Simulation summary

hcp Zr, (0001) face, slab thickness = 12.8 Å by MACE-MPA-0 (machine-learned potential) -> surface energy 1.46 J/m2 [measured: Zr (α (hcp), P63/mmc): mean surface energy 1.9 J/m²]
Co$_{2}$HfSi$_{2}$ (space group No. 139), (100) face, slab thickness = 3.7 Å by optB86b-vdW (remark: doubtful: it includes the strain energy of another functional's geometry) -> surface energy 2.61 J/m2